r²SCAN run on zirconium(IV) silicate (I4₁/amd), magnesium interstitial defect (Mgᵢ) finished: Bader charge of the Mg atom (defect charge +2) = 1.73 e, Bader charge of the Mg atom (defect charge +1) = 1.73 e, Bader charge of the Mg atom (defect charge 0) = 1.74 e